Calculated properties

wurtzite ZnO, In_Zn defect, charge +1 / PBEsol / indium–oxygen distance for the 3 closest oxygen neighbors: 2.06 Å / radial force constant kr between In and each of its 3 nearest O neighbours: 10.5 eV/Å² / d(In–O) for the 4th nearest O atom: 2.07 Å / In–O stretching force constant for the 4th nearest O atom: 9.6 eV/Å²
bixbyite In2O3 in Ia-3, C2-symmetric In site / HSE06 / indium–oxygen distance for the 2 closest oxygen neighbors: 2.13 Å / radial force constant kr between In and each of its 2 nearest O neighbours: 5.9 eV/Å² / distance from In to each of its 3rd to 4th closest O neighbors: 2.21 Å / In–O bond-stretching force constant k (3rd–4th closest O atoms): 3.4 eV/Å² / interatomic distance r between In and its 5th–6th closest O atoms: 2.22 Å / bond-stretching force constant k between In and its 5th through 6th closest O atoms: 3.3 eV/Å²